First-principles data

At the r2SCAN+rVV10 level, the ligand transfer F* + SiCl(CH3)3 → Cl* + SiF(CH3)3, which hands Cl to a top Si atom (originally bonded to 3 O and 1 F) on amorphous SiO2 with 4.1 F/nm² (A = 1.45 nm² per surface cell) (remark: one patch of a glass that a learned potential made; the surface is metastable, as it has a lower form) shows a Cl-Si distance of the newly formed bond in the product of 2.01 Å.

At the binary-encounter-Bethe (BEB) theory on G0W0 levels//ωB97X-D3(BJ) level, gaseous Pb(OH) (name: hydroxolead) (remark: this method missed its lab check; too low, as an outer core shell is left out) shows a peak electron-impact total ionization cross section (TICS) of 6.91 Å².

According to r2SCAN+rVV10, the reaction O-H* + GaMe3 → O-GaMe2* + CH4 (first ligand exchange) on hydroxylated monoclinic-phase HfO2(-111) at 2.3 terminal plus 2.3 bridging OH per nm² (lateral cell size 1.31 nm²) (remark: other bonds change too) has a theoretical gap between the highest occupied and lowest unoccupied levels of the thin slab at the transition state (surface states included) of 4.30 eV and a theoretical E_LUMO − E_HOMO of the thin slab after the step (surface states counted, any volatile product removed) of 4.72 eV.

At the DD-r2SCAN level, the complex formed by a Ti substitutional on Si and a vacant Si site in 4H-silicon carbide (hk configuration on Si sites, total magnetic moment 3 μ_B for q = -1 and 2 μ_B for q = -2) (remark: the same atoms are lower as another defect; the spin is unsure) shows a (1-/2-) level relative to the valence band maximum of 2.32 eV and a (1-/2-) level's depth below the conduction band minimum of 1.18 eV.

According to PBEsol, a 4-atom In cluster on the bare RuAl(110) surface (lowest in energy among the heaped or upright isomers) has a r_min(In-In) within the cluster of 2.89 Å, a closest contact with a surface Ru atom of 2.59 Å, a cluster charge by Bader (QTAIM) partitioning of 0.65 e, a Hirshfeld-partitioned net spin moment on the supported cluster of 0.0 Bohr magnetons and an E_adh, frozen free-cluster reference (positive = bound) of 8.07 eV.

According to r2SCAN, the complex formed by a Be substitutional on Ga and a vacant O site in monoclinic gallium oxide (-1 charge state, on the oxygen site coordinated by 3 Ga at 1.84 to 1.94 Å and the gallium site coordinated by 6 O at 1.94 to 2.07 Å) (remark: such values missed their lab check) has an O 1s binding energy shift relative to defect-free bulk in the initial-state approximation (single atom 3.9 Å from the defect centre) of -0.18 eV and an initial-state EB(defective) − EB(pristine) for O 1s, averaged over 2 atoms 4.1 Å from the defect center of -0.57 eV.

According to rev-vdW-DF2, the reaction Ni(tmeda)Cl2(g) → Ni(s) + tmeda(g) + Cl2(g) (tmeda: tetramethylethylenediamine) (remark: this method missed its lab check, putting depositions too far uphill) has an electronic reaction energy ΔEr of 2.37 eV, a ΔG_rxn (200 °C, each gas at 1 bar) of 1.42 eV, a ΔG_rxn (300 °C, each gas at 1 bar) of 1.25 eV and a ΔG_rxn (400 °C, each gas at 1 bar) of 1.08 eV.

According to r2SCAN with semicore states, an O atom (bonded to 2 Ga and 1 Zn at 1.83 to 1.96 Å) in amorphous gallium-zinc oxide (5:1 Ga:Zn) (pristine structure from quench run 5) (remark: such values missed their lab check; a learned potential made the glass) has a C_Q (e²qQ/h) of ¹⁷O of 5.74 MHz.

At the r2SCAN with semicore states level, a Ga atom (bonded to 4 O at 1.81 to 1.87 Å) (the highest in coupling of 3 such) in amorphous gallium-zinc oxide (1:5 Ga:Zn) (pristine structure from quench run 6) (remark: such values missed their lab check; a learned potential made the glass) shows a NQCC C_Q for Ga-71 of 18.9 MHz.

According to rev-vdW-DF2//r2SCAN+rVV10, the reaction O-H* + O-Al(iBu)2* → (O)2Al(iBu)* + isobutane (later ligand exchange; following O-H* + Al(iBu)3 → O-Al(iBu)2* + isobutane; the grafted Al is bonded to one O and one OH of the surface) on α-Al2O3(0001) bearing 15.3 bridging OH per nm² (hydroxylated) (lateral cell size 1.37 nm²) (remark: not checked against measurements) has a reaction energy to the separated products of 0.24 eV, a ΔE_rxn to the separated products at the best site found of -1.47 eV, a reaction energy to the adsorbed products, before desorption of -0.13 eV and a desorption energy E_des of the gaseous product of 0.37 eV.

According to r2SCAN+rVV10, ZrO2 + 3.12 at.% Mg + 3.12 at.% W (cation basis), orthorhombic Pbca, antipolar (fully relaxed Zr30MgWO64 supercell, one special quasi-random structure) has an effective coordination number of Mg of 6.4, an average bond distance of Mg to its bonded neighbors of 2.175 Å, an effective coordination number of Zr of 6.8, an average bond distance of Zr to its bonded neighbors of 2.146 Å, an effective coordination number of W of 6.6 and an average bond distance of W to its bonded neighbors of 1.982 Å.

At the rev-vdW-DF2 level, the reaction CH3CH2I* → C2H5* + I* on Ru(0001) precovered with 1.3 cod per nm² (1.59 nm² cell, cod: 1,5-cyclooctadiene) (remark: this method missed its lab check on clean surfaces' barriers; further bonds break past the saddle) shows an ETS − EIS, with the adsorbed reactant as initial state of 0.07 eV and a reverse activation barrier from the separately adsorbed products of 1.64 eV.

According to a collision-limit estimate on ωB97M-V//PBE0-D3(BJ), the gas-phase reaction Sn(C5Me5)2 → Sn(C5Me5) + C5Me5 (remark: not checked against measurements) has a maximum possible log10 k∞ at 200 °C, k∞ in s⁻¹ of -6.0, a maximum possible log10 k∞ at 300 °C, k∞ in s⁻¹ of -1.5 and a maximum possible log10 k∞ at 400 °C, k∞ in s⁻¹ of 1.7.

At the RPBE//rev-vdW-DF2 level, the reaction Ir(CH2CHCH2)(CO)3* → Ir(CH2CHCH2)(CO)2* + CO* on Ir(211) precovered with 7.7 O per nm² (1.82 nm² cell) (remark: an adsorbed state may be short-lived; it may split as it lands; the reactant is unbound in this method, so this means little) shows an ETS − EIS, with the adsorbed reactant as initial state of 0.48 eV.

At the r2SCAN+rVV10//rev-vdW-DF2 level, the reaction RuH2(PF3)4(g) + 6 Al(C2H5)3(g) → RuAl6(s) + 4 PF3(g) + 18 C2H4(g) + 10 H2(g) (remark: this method missed its lab check, putting depositions too far uphill) shows a ΔG_rxn (200 °C, each gas at 1 bar) of 0.18 eV.

At the DD-r2SCAN level, the complex formed by a Ga substitutional on Al and a S substitutional on N in wurtzite aluminum nitride (ground-state configuration in each charge state) (remark: not checked against measurements) shows a (0/1-) level relative to the valence band maximum of 5.98 eV, a pressure coefficient of the (0/-1) transition level relative to the valence band maximum of 21 meV/GPa and a rate of change with pressure of EC − ET for the (0/-1) level of 22 meV/GPa.

According to HSE06 ΔSCF on r2SCAN geometries, the complex formed by a Sr substitutional on Hf and a vacant O site in ordered Hf0.5Zr0.5O2 (Pc) (polar orthorhombic phase, Hf and Zr in alternate (001) planes, charge 0, on the O site with 2 Hf at 2.04 to 2.13 Å and 1 Zr at 2.17 Å, atom: Sr with 7 O at 2.32 to 2.81 Å, part of the defect) (remark: such values missed their lab check, which had only other elements) has a Sr 3d core-level shift with respect to Sr_Hf in the -2 charge state of 1.41 eV.

According to r2SCAN+rVV10, the reaction Si3H8(g) → Si3H7* + H* (dissociative adsorption) at neighbouring atoms of two dimers in one row (bare Si and bare Si) on H-terminated Si(001)-(2×1) except at the reaction site (lateral cell area of 2.36 nm²) has a ZPE contribution to the surface reaction barrier Ea, referenced to the adsorbed reactant of -0.03 eV, a change in the transition-state energy on including ZPE, versus separated reactants of -0.01 eV, a ΔE_ZPE of adsorption, prior to reaction of 0.01 eV and a change in zero-point energy from the separated reactants to the product of 0.04 eV.

According to r2SCAN ΔSCF on HSE06 geometries, an N atom (bonded to 4 Si at 1.85 to 2.07 Å; 3.2 Å from the defect's centre; 5.5 Å into the amorphous Si3N4 from the interface at the N face (000-1) of GaN) at an N vacancy (charge +3; 3.7 Å into the amorphous Si3N4 from the interface at the Ga face (0001) of GaN) in a stack of Si3N4/GaN stack with interfaces on the polar GaN faces (remark: atoms' shifts narrowly missed their lab check; one small model of the interface; includes a wider rearrangement of the stack; a bond of the stack has broken; a lower structure may be missing) has an EB(N 1s, with defect) − EB(N 1s, same atom without defect) of 2.19 eV.

According to r2SCAN ΔSCF on HSE06 geometries, a Ga atom (bonded to 3 N at 1.98 to 2.02 Å; 3.0 Å from the defect's centre; 0.6 Å into the GaN from the interface at the Ga face (0001) of GaN) at an O vacancy with added F (charge 0; spin moment 1 μB; 1.0 Å into the amorphous SiO2 from the interface at the Ga face (0001) of GaN) in a stack of SiO2/GaN stack with interfaces on the polar GaN faces (remark: atoms' shifts narrowly missed their lab check; one small model of the interface; the mean of any spin-split line) has a Ga 2p core-level shift (CLS) from the mean binding energy inside the GaN in the absence of the defect of -0.24 eV.

At the r2SCAN+rVV10 level, a 6-atom Sn cluster on bare C54-TiSi2(001) (unreacted with the surface) (remark: this method missed its lab check; the thin slab distorts; the surface is metastable, as it has a lower form) shows an energy of the non-flat (heaped or upright) geometry referenced to the flat-lying geometry of 1.09 eV.

According to LAK on r2SCAN geometries, a Ga atom (bonded to 5 O; 3.85 Å from the defect) at interstitial H (charge -1; as a hydroxyl; nearest metals Ga at 2.6 Å, In at 2.7 Å, Ga at 2.8 Å, Ga at 3.1 Å and Ga at 3.2 Å) in amorphous In-Ga oxide (In:Ga = 1:5) (remark: such values missed their lab check; a learned potential made the glass; metals trap two of the electrons, and in HSE06 such forms are almost never as stable as charge +1; includes a lasting rearrangement of the glass) has a NQCC C_Q for Ga-71 of 13.9 MHz.

At the r2SCAN+rVV10 level, one Al adatom on the W(110) surface biaxially compressed by 1.5% shows a shortest adatom–W bond length at the global-minimum site of 2.55 Å, a vertical adatom height in the most favourable adsorption site, referenced to the clean surface's outermost atom of 1.96 Å, a Bader charge in the ground-state adsorption site of 0.86 e and an abs(μ_spin) on the adatom (Hirshfeld, lowest site) of 0.00 Bohr magnetons.

According to r2SCAN on r2SCAN+rVV10 geometries, the reaction Si-N + CH3OH → Si-OCH3 + H-N of one molecule with one Si-N bond in amorphous Si2N2O (at one 1.72 Å bond picked as typical, with the attacked Si bonded to 4 N, and the leaving N to 3 Si at angles of 118° and 128° to the bond) (remark: not checked against measurements; a learned potential made the glass) has an energy of the pre-reaction complex relative to the gas-phase molecule and the bare glass of 3.18 eV.